Calculated properties

crystal, case, functional, remark, result
the gas-phase ligand exchange TiBr4 + GeH4 → TiHBr3 + GeH3Br, -, ωB97X-D3(BJ), -, Ti–Br interatomic distance for the bond that reacts in the first reactant 2.30 Å; MBO of the reacting Ti–Br bond in reactant 1 1.24; Ti Hirshfeld charge (first reactant) 0.30 e; length of the reacting Ge–H bond in the second reactant 1.53 Å; BO_Mayer(Ge–H) of the reacting bond in reactant 2 0.96; Hirshfeld charge on Ge in the second reactant 0.24 e
"F-Si(100) surface (2×1, 1 F on each dimer atom)", "etch step (*O)(*Si)(*SiF)SiF + F2(g) → (*O)(*Si)SiF2 + *SiF2 (F2 breaking the Si-Si dimer bond; O inserted in one of its back bonds), lateral cell size: 1.18 nm²", r2SCAN+rVV10, "its k-points omit Γ, so the gap may be too wide", "E_HOMO − E_vac of the slab before reaction -6.86 eV; lowest unoccupied orbital energy of the initial slab on the absolute vacuum scale -5.21 eV; position of the slab's highest occupied electronic level after the step and loss of any gaseous product (vacuum level set to zero) -6.85 eV; E_LUMO of the reacted slab (E_vac = 0, any gas product removed) -5.22 eV"
In2O3 with an amorphous structure, "reaction In-O + NH3 → In-NH2 + H-O of one molecule with one In-O bond, at one 2.1 Å bond chosen for a low-lying TS, where the attacked In has 5 O neighbors and the leaving O has 4 In, at 109°, 122° and 123° to the bond", r2SCAN+rVV10, "barely checked against measurements; a learned potential made the glass; other bonds change too; probably about 0.2 eV too low, to judge by coupled cluster on molecules; the search is unsure in glasses with a metal; leaves out any barrier to the bond's final parting; includes a lasting rearrangement of the glass", energy of the transition state with respect to the separated reactants (free molecule and glass) 0.76 eV
surface reaction SiH4_ad → SiH3_ad + H_ad on Si-terminated NbSi2(10-12) in the presence of 16.3 coadsorbed F per nm², periodic surface cell of 1.53 square nanometres, RPBE//rev-vdW-DF2, "the surface itself rearranges; it may split as it lands; the layer has a lower arrangement that the search missed; the layer rearranges into a higher form than its reference, and a lower one may exist; may include a further rebuilding of the surface; the reactant is unbound in this method, so this means little", Ea from the adsorbed reactant 2.17 eV